DFT results

rhombohedral Zn3Pb2S2Se3 (R3m, #160) was studied in SOGGA, where its CBM effective mass equals 0.68 m₀.
tetragonal CoRuHf4 (I422, #97) was studied in HSE06 (remark: without LO-TO splitting), where its highest Γ-point phonon frequency equals 250 cm⁻¹.